Computed values

At the HISS+SOC level, the (100) surface of InGaTe3 (C2) (12.8 Å film) shows an electron affinity of 4.36 eV.

According to LDA, the (11-20) surface plane of In2Ga2BAs5 (R3m) (d_slab = 4.0 Å) has an electron affinity of 3.86 eV.

According to HSE06, the (001) surface plane of GdVO3 (Pnma) (d_slab = 7.9 Å) (remark: not the ground state; doubtful) has an electron affinity of 2.12 eV.

At the r²SCAN level, the (100) surface of Ca2ZrO4 (Pbam) (5.7 Å film) shows an electron affinity of 2.85 eV.

At the HSE06 level, the (010) surface of Cs2Li3I5 (C2/m) (7.0 Å film) shows an electron affinity of 1.57 eV.

At the HSE12s level, the (11-20) surface plane of Ca4N2ClI (R-3m) (d_slab = 9.2 Å) shows an electron affinity of 1.93 eV.

According to r²SCAN+D3(BJ), the (110) surface plane of K3BP2 (C2/c) (d_slab = 12.3 Å) has an electron affinity of 1.13 eV.

According to PBEsol, the (11-20) surface plane of Na2LiCoH6 (P-3m1) (d_slab = 5.0 Å) has an electron affinity of 2.11 eV.